First-principles data

Q: What does B2GP-PLYP-D3(BJ)//ωB97X-D3(BJ) give for OH⁻ formation from AsH2(OH) by gas-phase DEA with loss of neutral AsH2 (remark: not checked against measurements)?
A: The 0 K thermochemical threshold energy is 1.49 eV.

Task: estimate the ωB97M-V/SMD//B3LYP-D4 result for HCl-mediated Si–O bond scission in the SiO2 model cluster Si(OSiH3)2F-OSiH3 in water (explicit solvation by 3 extra waters, 1 molar etchant in preassociated form, associative channel) (remark: this method missed its lab check).
Answer: reactant complex (RC) electronic energy relative to infinitely separated reactants -39.2 kJ mol⁻¹, relative electronic energy of TS1 (Si–Cl bond forming, separated reactants = 0) 9.8 kJ mol⁻¹, ΔE_elec of the intermediate (adduct) vs. separated reactants 10.1 kJ mol⁻¹, E_elec(TS2, Si–O breaking and H transfer) − E_elec(separated reactants) 35.5 kJ mol⁻¹ and relative electronic energy of the product complex (separated reactants set to zero) 22.9 kJ mol⁻¹

Task: estimate the RPBE result for AlB2-type MgB2 [P6/mmm] (remark: not checked against measurements).
Answer: Sharvin conductance per unit area through the (0001) plane 0.680 ×10¹⁵ S/m², Sharvin conductance per unit area through the (10-10) plane 0.834 ×10¹⁵ S/m², Sharvin conductance per unit area through the (11-20) plane 0.834 ×10¹⁵ S/m², Sharvin conductance per unit area through the (10-11) plane 0.799 ×10¹⁵ S/m² and ⟨G/A⟩ in the ballistic limit, averaged over all plane normals 0.803 ×10¹⁵ S/m²

Task: estimate the HSE06 + Boltzmann transport with a constant mean free path result for Ru2CaGe2 [#139] (crystal structure from r2SCAN) (remark: not checked against measurements).
Answer: relative resistivity change in a transverse magnetic field (orbital effect, averaged over three axes, B times mean free path of 100 T nm) 1.3 %, relative resistivity change in a transverse magnetic field (orbital effect, averaged over three axes, B times mean free path of 1000 T nm) 51 %, orbital LMR at B × MFP = 100 T nm (mean of three axes) 0.31 % and orbital LMR at B × MFP = 1000 T nm (mean of three axes) 4.8 %

Q: What does transition-state theory with Eckart tunneling on ωB97M-V//ωB97X-D3(BJ) give for the homogeneous gas reaction in which RhCl(CO)2 oxidatively adds SiH2Cl2 to afford Rh(SiH2Cl)Cl2(CO)2 (remark: this method missed its lab check on rates; overstated, as the saddle lies below the reactants; may be far slower at low pressure)?
A: The log10 of the high-pressure-limit rate constant (cm³ molecule⁻¹ s⁻¹) at 100 °C is -11.7, the log10 of the high-pressure-limit rate constant (cm³ molecule⁻¹ s⁻¹) at 200 °C is -12.5, the log10 of the high-pressure-limit rate constant (cm³ molecule⁻¹ s⁻¹) at 300 °C is -13.0 and the log10 of the high-pressure-limit rate constant (cm³ molecule⁻¹ s⁻¹) at 400 °C is -13.3.

Task: estimate the r²SCAN on r²SCAN+rVV10 geometries result for a C atom (in C6H15HfO3; bonded to 2 H, O and C; one of 3 alike) of the adsorbed product of the step O-H* + Hf(OEt)4 → O-Hf(OEt)3* + EtOH on α-cristobalite SiO2(101) with 4.9 single silanols per nm² (coverage 0.61 per nm²) (remark: the product may have lower forms).
Answer: initial-state Bader charge of C (no core hole) 0.54 e, final-state Bader charge of C, including the core-hole charge -0.50 e, change in adsorbate Bader electron population from the ground state to the core-hole state (overestimates electron transfer) 0.08 and difference between the highest and lowest initial-state C 1s shifts of like atoms 0.13 eV

Q: What does LAK on r²SCAN geometries give for a Zn atom (bonded to 4 O; to 5 O without the defect; 2.44 Å from the defect) at an O vacancy holding one H (charge +1; as H on metal; the missing O was bonded to 3 In and 1 Zn; nearest metals In at 2.1 Å, In at 2.3 Å, In at 2.4 Å, Zn at 2.4 Å and Zn at 3.0 Å) in amorphous InGaZnO4 (remark: such values missed their lab check; a learned potential made the glass)?
A: The zinc-67 quadrupolar coupling C_Q is 22.6 MHz.

Task: estimate the LAK on r²SCAN geometries result for the O atom (of those within 4 Å) whose 1s level changes most at interstitial H (charge -1) in In-Ga-Zn oxide (amorphous, 4:1:1 metal atomic ratio) (remark: such values missed their lab check; a learned potential made the glass; some sites aren't minima in HSE06; some sites include a lasting rearrangement of the glass; most sites probably have a lower form).
Answer: ¹⁷O C_Q magnitude (mean of 16 sites) 3.28 MHz, smallest absolute ¹⁷O quadrupole coupling constant C_Q among 16 sites 1.51 MHz, ¹⁷O C_Q magnitude (max of 16 sites) 5.89 MHz, 1σ width of the distribution of oxygen-17 quadrupolar coupling (C_Q) magnitudes over 16 sites 1.40 MHz, ¹⁷O C_Q magnitude (mean of the 3 sites with 2 In and 1 Zn neighbors) 2.91 MHz and size of the quadrupole coupling C_Q of ¹⁷O (mean over the 3 sites where it's bonded to 4 In) 2.49 MHz

Q: What does r²SCAN-D4//ωB97X-D3(BJ) give for a reaction intermediate of RhCl(PF3)2 + SiH2Cl2 → RhH(PF3)2 + SiHCl3 (ligand exchange, gas phase) (S = 0, has the new Rh–H bond and the Rh–Cl bond to be cleaved, lacks the other reacting bonds) (remark: not checked against measurements)?
A: The relative enthalpy at 298 K (vs. separated reactants) is -100.2 kJ mol⁻¹.

Q: What does r²SCAN on HSE06 geometries give for a substitutional niobium impurity at the hafnium site (Nb_Hf) in monoclinic HfO2 [#14] (charge -1, spin 1, about C1 symmetry, nucleus: O with 2 Hf at 1.99 to 2.07 Å and 1 Nb at 2.13 Å, 2.13 Å from the atom with the most spin) (remark: in a test radical the isotropic part was over 25% off the all-electron value)?
A: The a_iso(¹⁷O) is -0.86 MHz and the ¹⁷O axial hyperfine parameter b with A∥ = a + 2b is -1.64 MHz.

Q: What does r2SCAN meta-GGA give for TiN/PtSi(010) interface with a thin melt-quenched TiN layer on MnP-type PtSi (layer coverage 43 nm⁻², mean over 2 configurations, surface supercell area 134 Å²) (remark: not checked against measurements; a learned potential made the layer; so thin a layer can crystallize, which makes the result depend on the cell)?
A: The k∥-conserving fraction of electron reflection is 0.36 and the interband reflection probability of electrons is 0.56.

Q: What does detailed balance with unit sticking on r²SCAN+rVV10//rev-vdW-DF2 give for SiH2Cl2(ads) on TiSi(210) (Si-term., b < c < a) (remark: the same calculation in rev-vdW-DF2 missed its lab check on binding energies)?
A: The log₁₀ of the desorption rate coefficient in s⁻¹ at 200 °C is 1.7, the log₁₀ of the desorption rate coefficient in s⁻¹ at 300 °C is 4.3 and the log₁₀ of the desorption rate coefficient in s⁻¹ at 400 °C is 6.1.